Within r2SCAN, against HSE06's band edges, an Al_i center in 10H-SiC [P3m1] is found to have a defect's deepest level, from the nearer band edge of 0.85 eV.
Within r2SCAN+rVV10, against HSE06's band edges, a C_N center in B1 N1 [P63/mmc] is found to have a defect's deepest level, from the nearer band edge of 2.35 eV, a defect's acceptor level, above the valence-band top of 2.42 eV, a defect's classical barrier to capture of 2.93 eV and a peak energy of the acceptor's emission of 2.01 eV.
Within r2SCAN+rVV10, against HSE06's band edges, a H_i center in C2 Cu1 N3 [Cmcm] is found to have a defect's deepest level, from the nearer band edge of 1.52 eV, a defect's donor level, below the conduction-band bottom of 2.39 eV, a defect's acceptor level, above the valence-band top of 1.88 eV and a formation energy of interstitial H⁺ at the valence-band top of 0.19 eV.
Within r2SCAN+rVV10, against HSE06's band edges, a H_i center in Cl3 I4 Nb3 S1 [P3m1] is found to have a defect's deepest level, from the nearer band edge of 0.66 eV, a defect's donor level, below the conduction-band bottom of 0.97 eV, a defect's acceptor level, above the valence-band top of 1.37 eV and a formation energy of interstitial H⁺ at the valence-band top of 0.79 eV.
Na on Ca's site in CaGeF6 [R-3] was studied in r2SCAN+rVV10, against HSE06's band edges, where its defect's deepest level, from the nearer band edge equals 3.04 eV and its dopant acceptor level above the valence-band top equals 3.04 eV.
Si on V's site in V2O5 [Pnma] was studied in r2SCAN+rVV10, against HSE06's band edges, where its defect's deepest level, from the nearer band edge equals 1.59 eV, its defect's donor level, below the conduction-band bottom equals 2.03 eV and its dopant acceptor level above the valence-band top equals 1.97 eV.
A Sc_Zr center in O4 Sn1 Zr1 [Cmmm] was studied in r2SCAN, against HSE06's band edges, where its defect's deepest level, from the nearer band edge equals 0.64 eV and its defect's acceptor level, above the valence-band top equals 0.64 eV.
A Ga_Ge center in Cl2 Ge1 Se1 [Pnna] was studied in r2SCAN+rVV10, against HSE06's band edges, where its defect's deepest level, from the nearer band edge equals 1.59 eV and its dopant acceptor level above the valence-band top equals 1.59 eV.
Within r2SCAN+rVV10, against HSE06's band edges, a Fe_i center in S2 Ti1 [R-3m] is found to have a defect's deepest level, from the nearer band edge of 0.22 eV.
Within r2SCAN, against HSE06's band edges, an Ag_Ga center in Al2 Ga1 P3 [Cc] is found to have a defect's deepest level, from the nearer band edge of 0.97 eV.
Within r2SCAN+rVV10, against HSE06's band edges, a H_i center in orthorhombic PbCl2 is found to have a defect's deepest level, from the nearer band edge of 1.80 eV, a defect's donor level, below the conduction-band bottom of 1.80 eV, a defect's acceptor level, above the valence-band top of 3.01 eV and a formation energy of interstitial H⁺ at the valence-band top of -0.95 eV.
Interstitial Al in Sc2Mo3O12 [Pbcn] was studied in r2SCAN, against HSE06's band edges, where its defect's deepest level, from the nearer band edge equals 2.13 eV.
A Fe_i center in Cu2 Hg1 S3 Sn1 Te1 [Cm] was studied in r2SCAN, against HSE06's band edges, where its defect's deepest level, from the nearer band edge equals 0.25 eV.
Within a hydrogen-like model (on r2SCAN+rVV10's band mass), interstitial H in Ge2TeSe [Pm] (remark: a hydrogen-like estimate) is found to have a defect's deepest level, from the nearer band edge of 0.00 eV and a defect's acceptor level, above the valence-band top of 0.00 eV.
A N_O center in brownmillerite Ca2Al2O5 was studied in r2SCAN+rVV10, against HSE06's band edges, where its defect's deepest level, from the nearer band edge equals 2.00 eV, its defect's donor level, below the conduction-band bottom equals 4.62 eV, its defect's acceptor level, above the valence-band top equals 2.00 eV and its peak energy of the acceptor's emission equals 2.12 eV.
Within a hydrogen-like model (on r2SCAN+rVV10's band mass), a H_i center in wurtzite-stannite Ag2HgSnS4 (remark: a hydrogen-like estimate) is found to have a defect's deepest level, from the nearer band edge of 0.01 eV and a defect's donor level, below the conduction-band bottom of 0.01 eV.
Within a hydrogen-like model (on r2SCAN's band mass), an Ir_Pt center in pyrite PtN2 (remark: a hydrogen-like estimate) is found to have a defect's deepest level, from the nearer band edge of 0.01 eV and a defect's acceptor level, above the valence-band top of 0.01 eV.
A H_i center in Cd1 In4 Sb4 Se1 [R3m] was studied in r2SCAN+rVV10, against HSE06's band edges, where its defect's deepest level, from the nearer band edge equals 0.02 eV, its defect's donor level, below the conduction-band bottom equals 0.02 eV, its defect's acceptor level, above the valence-band top equals 0.30 eV and its formation energy of interstitial H⁺ at the valence-band top equals 1.37 eV.
A Fe_i center in ordered Mg0.2Cd0.8Se [I-4] was studied in r2SCAN+rVV10, against HSE06's band edges, where its defect's deepest level, from the nearer band edge equals 0.68 eV.
A H_i center in Ag1 As1 In2 S2 [I-4m2] was studied in a hydrogen-like model (on r2SCAN+rVV10's band mass) (remark: a hydrogen-like estimate), where its defect's deepest level, from the nearer band edge equals 0.01 eV and its defect's donor level, below the conduction-band bottom equals 0.01 eV.
Within a hydrogen-like model (on r2SCAN's band mass), In on Sn's site in BeZnSn2As4 [I-4] (remark: a hydrogen-like estimate) is found to have a defect's deepest level, from the nearer band edge of 0.03 eV and a In's acceptor level above the valence-band top of 0.03 eV.
Within r2SCAN+rVV10, against HSE06's band edges, an Al_C center in C6 F4 O2 [P21/c] is found to have a defect's deepest level, from the nearer band edge of 1.12 eV.
Within r2SCAN+rVV10, against HSE06's band edges, a Fe_i center in ordered Mg0.2Hg0.8S [I-4m2] is found to have a defect's deepest level, from the nearer band edge of 0.13 eV.
Within a hydrogen-like model (on r2SCAN+rVV10's band mass), Be on Ga's site in Ga4SnSb2Se [I-42m] (remark: a hydrogen-like estimate) is found to have a defect's deepest level, from the nearer band edge of 0.02 eV and a Be's acceptor level above the valence-band top of 0.02 eV.